Simulation summary

We ran r²SCAN+rVV10 on I2 La2 Pd1 (space group R-3m, no. 166) and found that its V/N is 35.4 Å³ per atom.

We ran r²SCAN+rVV10 on Br8 Hg1 Sn3 Tl2 (space group R3m, no. 160) and found that its V/N is 39.0 Å³ per atom.

When Br2 Cl1 K3 (space group P-3m1, no. 164) is calculated with r²SCAN+rVV10, the V/N is 33.4 Å³ per atom.

We ran r²SCAN+rVV10 on KNaHg2Br6 (space group R-3) and found that its V/N is 33.6 Å³ per atom.

When Ga1 In2 Mg1 (space group P4/mmm, no. 123) is calculated with r²SCAN, the V/N is 22.2 Å³ per atom.

We ran r²SCAN on Ag3 Ba3 Zn8 (space group Immm, no. 71) and found that its V/N is 23.6 Å³ per atom.

We ran r²SCAN+rVV10 on AgPSe2 (space group P212121) and found that its V/N is 25.5 Å³ per atom.

We ran r²SCAN+rVV10 on O13 Sc2 Te5 (space group P-1, no. 2) and found that its V/N is 14.0 Å³ per atom.